{"formula": "tin dioxide", "sg": "#152", "case": "(10-10) in-plane biaxial strain of +1%", "xc": "DFT-PBE", "theoretical min. direct gap [eV]": 1.927, "lab value": "unstrained SnO2 (tetragonal, P42/mnm): band gap = 3.6 eV"}
{"formula": "YAlGa2N4", "sg": "#160", "xc": "DFT-PBEsol", "average volume per atom [Å³/atom]": 10.4}